[DFT-PBEsol] La4BiAs2Se (P2/m), W substituting for Bi, 1 in 4: ΔE_sub = 6.03 eV
[hybrid DFT (HSE06)] CuPtBa (P-6m2, hexagonal), substitutional Ni on the Pt site, sublattice concentration 1/8: ΔE_sub = 1.80 eV
[DFT (r2SCAN)] La4As2SbBi (P2/m), Lu substituting for La (next to 3 As, 2 Bi and 1 Sb), 1 in 16: ΔE_sub = 0.79 eV
[rVV10] GaInSTe (P-6m2, hexagonal), substitutional I on the Te site, sublattice concentration 1/8 (remark: doubtful): ΔE_sub = -0.21 eV
[DFT (r2SCAN)] InFe7N2 (Fm-3m, cubic), substitutional P on the N site, sublattice concentration 1/8: ΔE_sub = 1.59 eV
[DFT-PBEsol] Fe3Ge (Pm-3m), Si substituting for Fe, 1 in 24: ΔE_sub = 0.06 eV
[PET-MAD-S 1.6 (machine-learned potential)] SbSeCl, substitutional S on the Cl site in a sheet, sublattice concentration 1/12: ΔE_sub = 0.88 eV
[rVV10] Ge8SSe7 (Pm, monoclinic), substitutional As on the Se site (site 3 of 5), sublattice concentration 1/14: ΔE_sub = 1.31 eV